Computed values

## ligand dissociation over Al-terminated Ni2Al3(10-11) (*Ni(CH3N(CH2)CH2CH2N(CH3)CH3) → *Ni + *CH3N(CH2)CH2CH2N(CH3)CH3)
harmonic transition-state theory on optB88-vdW//rev-vdW-DF2 results
remark: the same calculation in rev-vdW-DF2 missed its lab check on barriers; the surface itself rearranges
log10(k_f/s⁻¹) at 200 °C: 1.0
log10(k_f/s⁻¹) at 300 °C: 3.1
log10(k_f/s⁻¹) at 400 °C: 4.6